Within DFT-PBEsol, MgCoO3 in Pm-3m is found to have a computed electronic band gap of 0.00 eV. Within HSE06@PBE, PbCdSe2 in P3m1 is found to have a computed electronic band gap of 1.33 eV. WReS2Se2 in P-6m2 (+0.8% (11-20) biaxial strain) was studied in DFT (LDA), where its computed electronic band gap equals 0.00 eV. Within GW (G₀W₀@PBEsol), GaN in P63/mmc is found to have a computed electronic band gap of 2.05 eV. Experimentally, GaN (hexagonal, P63mc) has a band gap of 3.4 eV.